Calculated properties

[a collision-limit estimate on ωB97M(2)//PBE0-D3(BJ)] the gas-phase reaction InMe3(NH3) → InMe3 + NH3 (remark: not checked against measurements): log₁₀ of the upper-bound high-pressure-limit rate coefficient in s⁻¹ at 200 °C = 10.0, log₁₀ of the upper-bound high-pressure-limit rate coefficient in s⁻¹ at 300 °C = 11.2, log₁₀ of the upper-bound high-pressure-limit rate coefficient in s⁻¹ at 400 °C = 12.0
[r2SCAN] m-hafnium dioxide, Mg–C complex (MgHf–CO), charge +1, at a 3-fold site of O, C1 symmetry, atom: the defect's C, with 2 O, 1 Mg and 2 Hf as neighbours: Einstein wavenumber ν̃_E in the stiffest direction with the remaining atoms held fixed = 852 cm-1, middle principal Einstein frequency of the atom with the rest of the lattice held fixed = 618 cm-1, single-atom vibrational frequency in the softest direction with all other atoms frozen = 567 cm-1
[PBE0-D3(BJ)/SMD//B3LYP-D4] Si-O scission by HF (aqueous, HSQ cluster model SiH2(OH)-OSiH3), 3 added explicit waters, c(etchant) = 1 mol/L, along the associative path (remark: this method missed its lab check; in ωB97M-V/SMD it lies below a neighboring minimum, so is no barrier from that side): Gibbs free energy of the second transition state (H transfer) relative to the separated reactants at 25 °C = 31.7 kJ mol⁻¹, Gibbs free energy change from the isolated reactants to transition state 3 (silicon–oxygen bond scission) at 25 °C = 33.1 kJ mol⁻¹
[r2SCAN+rVV10] tetragonal (P42/nmc) phase of HfO2 doped with La on 6.25% of cation sites, with 1.56% of the O sites vacant for charge compensation, Hf30La2O63 SQS supercell, one configuration, matched to the polar phase's (111) plane at 0% biaxial strain, own lowest-energy orientation (remark: the tetragonal cell is distorted, and is tetragonal only on average): average volume per cation = 33.77 Å3, average biaxial film stress σf (compressive negative) = 0.2 GPa
[r2SCAN] amorphous In-Ga-Zn oxide (In:Ga:Zn = 2:1:2), Ga atom (bonded to 5 O; to 4 O without the defect; 2.53 Å from the defect) at an O vacancy holding one H (charge -1; as H on metal; the missing O was bonded to 3 In; nearest metals In at 2.1 Å, In at 2.1 Å, In at 2.2 Å, Ga at 3.3 Å and In at 3.3 Å) (remark: such values missed their lab check; a learned potential made the glass; metals trap two of the electrons, and in HSE06 such forms are almost never as stable as charge +1): ⁷¹Ga quadrupole coupling C_Q (eQV_zz/h) = 15.7 MHz, asymmetry ηQ of the quadrupole coupling tensor = 0.54
[HSE06] free-standing monolayer TiS3: theoretical bandgap = 1.09 eV
[r2SCAN-D4//ωB97X-D3(BJ)] gas-phase ion-pair formation e⁻ + HfCp2H2 → HfCp2H⁺ + H⁻ + e⁻ (remark: not checked against measurements): 0 K thermochemical limit for the reaction = 8.15 eV
[ωB97X-D3(BJ)] homogeneous gas reaction SiH3N(CH3)2 + OH → SiH2N(CH3)2 + H2O (abstraction route): length of the reacting Si–H bond in the first reactant = 1.49 Å, Si-H Mayer BO (reacting bond, reactant 1) = 0.95, first reactant's Hirshfeld charge on silicon = 0.34 e
[ωB97M-V//ωB97X-D3(BJ)] gas-phase electron-impact dissociative ionization WO2 + e⁻ → O⁺ + WO + 2e⁻ (remark: not checked against measurements; spin-contaminated; a ground state's spin is unsure): 0 K thermochemical limit for the reaction = 20.35 eV
[r2SCAN-D4//ωB97X-D3(BJ)] gaseous CoF2(OH), name: difluoro(hydroxo)cobalt (remark: not checked against measurements): vertical ionization potential = 11.32 eV, E(neutral) − E(anion) with both at the neutral equilibrium geometry = 2.26 eV, adiabatic electron affinity EA_ad = 2.65 eV, E(neutral) − E(anion) at the anion's equilibrium geometry = 3.16 eV
[TASK] Si-site P complexed with H in the vicinity of the Si(001)–SiO2 interface, 3.7 Å from interface 1 on the Si side (remark: one site in one model; one charge is only metastable; its depth differs with its charge; the same calculation in HSE06 missed its lab check): ε(+1/0) − E_VBM, Si = -0.16 eV
[r2SCAN+rVV10] adsorbed SiHCl3 on bare Mo(110), not dissociated, surface concentration 0.89E14 cm-2 (remark: at best metastable, as a reacted form is lower in r2SCAN+rVV10): slab deformation energy = 0.07 eV, adsorbate contribution to the deformation energy = 0.01 eV, interaction energy between the distorted adsorbate and distorted surface = -0.83 eV, nonlocal vdW term of the adsorption energy = -0.51 eV, change in zero-point vibrational energy on adsorption = 0.01 eV, highest-frequency harmonic mode of the adsorbate = 2281 cm-1
[rev-vdW-DF2//r2SCAN+rVV10] clean Ge(001)-2×1, reaction C (adatom) + Ge (top layer) → C (top layer) + Ge (adatom) (an adatom's exchange into the top layer), 2.56 nm² cell (remark: not checked against measurements): ΔE‡ (from an intermediate) = 0.07 eV, Ea,rev (from an intermediate) = 0.88 eV, overall energy barrier (largest rise from any state to a later one) = 0.16 eV
[HSE06 ΔSCF on r2SCAN+rVV10 geometries] α-cristobalite SiO2(101) with 4.9 Q³ silanols/nm², N atom (in a molecule with no bond to the surface; bonded to 2 C; accepting an H bond from O) of intact adsorbed imidazole, surface coverage 0.61 nm⁻² (remark: its lab check passed, but had no case like this): N 1s core-electron binding energy (CEBE) from the adsorbate-free substrate's vacuum level on a scale anchored to one measured line = 404.63 eV
[rev-vdW-DF2] Si(001)-(2×1) slab with the remaining surface sites passivated by hydrogen, band of the symmetric Si-H stretch of SiH3 bonded to Ge (one mode per cell) at the reacting site after the step SiH3Cl(g) → SiH3* + Cl* (at neighbouring atoms of two dimers in one row (bare Ge and bare Ge)), in-plane cell area of 2.4 nm² (remark: the product may have lower forms): average length of the bonds undergoing the stretching vibration = 1.496 Å
[rev-vdW-DF2] an adlayer of AlCl on Rh(211), 1.07 nm² cell (remark: not checked against measurements; at best metastable in rev-vdW-DF2): E_ads per adsorbate at 5.6 nm⁻² (average, negative = bound) = -3.87 eV, E_ads per adsorbate at 14.1 nm⁻² (average, negative = bound) = -3.00 eV
[r2SCAN+rVV10] hydrogenated amorphous silicon, with 10% H (modelled as H12Si108), one triplet O2 molecule, at one cell's bottleneck, centred 1.32 Å from the nearest atom of the undisturbed glass, closest contact O to H 2.11 Å, at the transition state (remark: a learned potential made the glass; the search can miss sites where the gas takes an electron or reacts; for the intact gas, which may also react with the glass; the gas reacts beyond the saddle; another electronic state may be lower): highest harmonic normal-mode frequency of the gas species with the glass network fixed = 1320 cm-1, harmonic wavenumber ν̃ of the 2nd highest guest mode in a rigid glass matrix = 240 cm-1, 3rd highest harmonic normal-mode frequency of the gas species with the glass network fixed = 230 cm-1, harmonic vibrational frequency of the guest's 4th highest mode with the glass atoms frozen = 160 cm-1, harmonic vibrational frequency of the guest's 5th highest mode with the glass atoms frozen = 140 cm-1
[r2SCAN+rVV10] initially bare anatase TiO2(101), after replacing 1.7 O per nm² by 2 Br each, reaction O(surface) + Br2(g) → 2 Br(surface) + 1/2 O2(g), 1.16 nm² cell (remark: not checked against measurements): average reaction energy from zero to this coverage = 0.33 eV
[ωB97M-V//ωB97X-D3(BJ)] gas-phase electron-impact dissociative ionization RuH3 + e⁻ → H⁺ + RuH2 + 2e⁻ (remark: not checked against measurements): 0 K thermochemical limit for the reaction = 15.96 eV
[r2SCAN] amorphous indium gallium zinc oxide with an atomic ratio of In:Ga:Zn = 2:3:1, In atom (bonded to 5 O; to 4 O without the defect; 2.53 Å from the defect) at interstitial H (charge -1; as a hydroxyl; nearest metals Zn at 2.4 Å, In at 2.5 Å, In at 2.5 Å, In at 2.6 Å and In at 2.9 Å) (remark: not checked against measurements; a learned potential made the glass; metals trap two of the electrons, and in HSE06 such forms are almost never as stable as charge +1; includes a lasting rearrangement of the glass; without the cell's charged background, about 0.2 eV higher per unit of positive charge; with the core hole its sign may differ): In 1s binding energy shift in the initial-state approximation, relative to the In mean in the pristine film = 0.17 eV, ΔEB(In 1s, initial state) with respect to the same site in the defect-free cell = -0.34 eV
[PBEsol on HSE06 geometries] bixbyite indium sesquioxide (Ia-3), Co dopant on an In site (CoIn), charge 0, spin 2, on the In site with 6 O at a mean 2.18 Å, about S6 symmetry, nucleus: In with 6 O at 2.13 to 2.24 Å, 3.81 Å from the atom with the most spin, mean of 6 alike (remark: the isotropic part lacks core polarization): isotropic part of the ¹¹⁵In hyperfine interaction = 4.63 MHz, axial component of the ¹¹⁵In hyperfine tensor, (A∥ − a_iso)/2 = 0.86 MHz
[scalar-relativistic CCSD(T)] an isolated pair of neutral As and Zr atoms, lowest electronic state found, spin-unrestricted (remark: unlike r2SCAN's): net unpaired electron count at an internuclear distance of 1.5 Å = 1, net unpaired electron count at an internuclear distance of 1.6 Å = 1
[r2SCAN] indium(III) phosphide (F-43m), ordered alloy with gallium at a site fraction x = 1/8 on the indium sublattice, F-43m In7GaP8 cell, zero net charge, (111)[11-2] shear deformation with all other strains free to relax: ΔV/V0 at shear strain γ = 21% = -1.4 %, ΔV/V0 at shear strain γ = 24.5% = -1.9 %, ΔV/V0 at shear strain γ = 28% = -2.5 %, ΔV/V0 at shear strain γ = 31.5% = -3.3 %, ΔV/V0 at shear strain γ = 35% = -4.1 %, ΔV/V0 at shear strain γ = 38.5% = -5.0 %
[ωB97M-V/SMD//B3LYP-D4 with no outer waters] aqueous species Ge(OH)3⁻, S = 0 state in trigonal-pyramidal geometry: HOMO energy = -7.927 eV, E_LUMO (possibly a diffuse state) = 1.351 eV, solvation free energy (continuum model) = -306.7 kJ mol⁻¹, dipole moment about the center of mass = 6.01 D